- ZnO, platinum on the zinc site (PtZn), charge -1, spin 1/2, about Cs symmetry, nucleus: Pt with 3 O at 2.04 to 2.29 Å and 2 Zn at 2.67 to 2.68 Å, part of the defect and with the most spin: HSE06 (remark: transition-metal guests' couplings missed their lab check; much of the isotropic part may be the PAW potential's error; the orbital term is left out, and may be large) average of the three principal values of the ¹⁹⁵Pt hyperfine tensor 4080 MHz
- rutile SnO2 (P42/mnm), Pt on Sn's site, charge +1, spin 1/2, about D2h symmetry, nucleus: Pt with 6 O at 1.94 to 2.00 Å, part of the defect and with the most spin: r2SCAN on HSE06 geometries (remark: transition-metal guests' couplings missed their lab check; much of the isotropic part may be the PAW potential's error; the orbital term is left out, and may be large; in a test radical the isotropic part was over 25% off the all-electron value) average of the three principal values of the ¹⁹⁵Pt hyperfine tensor -389 MHz
- Si, indium at a substitutional site next to platinum at a substitutional site (InSi–PtSi), charge 0, spin 1/2, about Cs symmetry, nucleus: Pt with 3 Si at 2.32 to 2.34 Å and 1 In at 2.63 Å, part of the defect, 2.34 Å from the atom with the most spin: r2SCAN on HSE06 geometries (remark: transition-metal guests' couplings missed their lab check; much of the isotropic part may be the PAW potential's error; the orbital term is left out, and may be large; in a test radical the isotropic part was over 25% off the all-electron value) average of the three principal values of the ¹⁹⁵Pt hyperfine tensor -364 MHz
- zinc-blende InP (F-43m), Pt on In's site, charge +1, spin 1, about Cs symmetry, nucleus: Pt with 4 P at 2.32 to 2.36 Å, part of the defect and with the most spin: DD-PBE0 on HSE06 geometries (remark: transition-metal guests' couplings missed their lab check; the ground state is unsure; much of the isotropic part may be the PAW potential's error; the orbital term is left out, and may be large) average of the three principal values of the ¹⁹⁵Pt hyperfine tensor -419 MHz